DFT results

Ru5Rh [P-6m2], (11-20) surface, 4.0 Å film
functional: SOGGA
remark: doubtful: it includes the strain energy of another functional's geometry
surface formation energy: 3.7 J/m²